With LDA, we obtain for hexagonal MgGeS2 [P6_3mc, no. 186] a lowest optical phonon at the zone centre (negative if imaginary) of 28.50 cm⁻¹.
With PET-OMat-S (machine-learned potential), we obtain for tetragonal AlAu2Mg [P4/mmm, no. 123] a lowest optical phonon at the zone centre (negative if imaginary) of 47.87 cm⁻¹.
Calculations on orthorhombic ZnPd2Ca2 [Immm, no. 71] with PET-OMAD-S (machine-learned potential) yield a lowest optical phonon at the zone centre (negative if imaginary) of 91.54 cm⁻¹.
With r²SCAN, we obtain for tetragonal AlInCdTe4 [I-4, no. 82] a lowest optical phonon at the zone centre (negative if imaginary) of 50.02 cm⁻¹, a mean lattice thermal conductivity at 300 K of 3.386 W/(m K), a lattice thermal conductivity across the c axis at 300 K of 3.065 W/(m K), a lattice thermal conductivity along the c axis at 300 K of 4.027 W/(m K) and a mean lattice thermal conductivity at 300 K with a single isotope of each element of 3.431 W/(m K).
With CHGNet 0.3.0+D3(BJ) (machine-learned potential), we obtain for InAl3Se4 [P63mc] (at 4.5 GPa) a lowest optical phonon at the zone centre (negative if imaginary) of -35.95 cm⁻¹.
With MACE-MPA-0 (machine-learned potential), we obtain for anti-ReO3-type sodium nitride a lowest optical phonon at the zone centre (negative if imaginary) of 100.7 cm⁻¹.
With PBEsol, we obtain for monoclinic V2HfSrO8 [C2/m, no. 12] (+0.75% [001] uniaxial strain) a lowest optical phonon at the zone centre (negative if imaginary) of 36.23 cm⁻¹, a mean electronic relative permittivity of 3.869 and a long-wavelength refractive index (mean over directions) of 1.967.
Calculations on Rb2SnCl4Br2 [I4/mmm] with PET-MAD-S 1.6+D3(BJ) (machine-learned potential) yield a lowest optical phonon at the zone centre (negative if imaginary) of 17.60 cm⁻¹.
With PBEsol, we obtain for Ba2Ca2Au4As3P [Cm] a lowest optical phonon at the zone centre (negative if imaginary) of 49.44 cm⁻¹.
Calculations on cubic titanium trialuminide [Pm-3m, no. 221] (external pressure of 12 GPa) with r²SCAN yield a lowest optical phonon at the zone centre (negative if imaginary) of 308.3 cm⁻¹.
With PET-MAD-S 1.6+D3(BJ) (machine-learned potential), we obtain for monoclinic Mg3RbKGeP4 [P2, no. 3] (-2.4% [001] uniaxial strain) a lowest optical phonon at the zone centre (negative if imaginary) of 67.57 cm⁻¹.
Calculations on zircon-type LuVO4 [I41/amd] (+2.4% biaxial strain in the (001) plane, other dimensions held) with PBEsol yield a lowest optical phonon at the zone centre (negative if imaginary) of 97.30 cm⁻¹.
With MACE-MPA-0 (machine-learned potential), we obtain for TiHfMoSi6 [P2] a lowest optical phonon at the zone centre (negative if imaginary) of 124.1 cm⁻¹.
With Stillinger-Weber (force field), we obtain for Hg4ZnSeTe4 [R3m] a lowest optical phonon at the zone centre (negative if imaginary) of 22.32 cm⁻¹.
With PET-OMAD-S (machine-learned potential), we obtain for monoclinic AuKRbP [P2_1/m, no. 11] a lowest optical phonon at the zone centre (negative if imaginary) of 42.30 cm⁻¹.
With r²SCAN, we obtain for Ge5SiN8 [F-43m] (+0.75% biaxial strain in the (111) plane) a lowest optical phonon at the zone centre (negative if imaginary) of 147.6 cm⁻¹, a mean lattice thermal conductivity at 300 K of 41.21 W/(m K), a lattice thermal conductivity across the c axis at 300 K of 40.65 W/(m K), a lattice thermal conductivity along the c axis at 300 K of 42.32 W/(m K) and a mean lattice thermal conductivity at 300 K with a single isotope of each element of 43.34 W/(m K).
With r²SCAN, we obtain for orthorhombic Ga2BP3 [Imm2, no. 44] a lowest optical phonon at the zone centre (negative if imaginary) of 112.7 cm⁻¹, a mean lattice thermal conductivity at 300 K of 48.83 W/(m K) and a mean lattice thermal conductivity at 300 K with a single isotope of each element of 51.84 W/(m K).
With r²SCAN, we obtain for tetragonal AgCd2Fe [P4/mmm, no. 123] ((001) biaxial strain, ε_∥ = +3%, ε_⊥ = 0) a lowest optical phonon at the zone centre (negative if imaginary) of 63.09 cm⁻¹.
Calculations on tetragonal Ga4N2PAs [I-42m, no. 121] with HSE06 yield a lowest optical phonon at the zone centre (negative if imaginary) of 120.7 cm⁻¹.
With SevenNet-l3i5 (machine-learned potential), we obtain for rhombohedral GaVF6 [R-3, no. 148] (biaxial ε_∥ = +1.5%, (0001) plane) a lowest optical phonon at the zone centre (negative if imaginary) of 46.70 cm⁻¹.
Calculations on rhombohedral AuAg3Se2 [R32, no. 155] with PBEsol yield a lowest optical phonon at the zone centre (negative if imaginary) of 19.29 cm⁻¹.
With HSE06, we obtain for tetragonal WTi2 [I4/mmm, no. 139] (biaxial ε_∥ = -1.5%, (001) plane) a lowest optical phonon at the zone centre (negative if imaginary) of 176.9 cm⁻¹.
With PBEsol, we obtain for ZrTaV2Ge2 [P4mm] a lowest optical phonon at the zone centre (negative if imaginary) of 93.88 cm⁻¹.
With HSE06, we obtain for trigonal FeV2 [P-3m1, no. 164] (at the lattice parameters of V2Ru) a lowest optical phonon at the zone centre (negative if imaginary) of 211.1 cm⁻¹.